First-principles data

Task: estimate the r2SCAN+rVV10 result for a single Mo adatom on the Al(111) surface whose outermost layer is one-quarter Bi (remark: a lower site may have been missed; the adatom is metastable, as it's lower once it enters or rearranges the surface; the adatom is partly embedded, or the surface buckles under it; the added element's arrangement is assumed).
Answer: energy change on exchange with a surface atom -1.818 eV

Q: What does r2SCAN+rVV10 give for a single Ti adatom on Au(100) (remark: the adatom is metastable, as it's lower once it enters or rearranges the surface; functionals disagree on its spin)?
A: The energy change on exchange with a surface atom is -0.703 eV.